DFT results

Ba3Sr9Bi4I4Br8 in P4/mmm by HSE -> computed least direct gap 1.53 eV, computed band gap with spin-orbit coupling 1.21 eV, density 4.45 g/cm³, energy above competing phases 46 meV/atom
monoclinic Sr8MgV3O16 in C2/m, #12 by r2SCAN+U -> shear modulus 76 GPa, Young's modulus 189 GPa